Crystal, System, Method, Hole effective mass (harmonic mean over directions) [m_e]
PbFCl, nanosheet, GLLB-SC, 1.009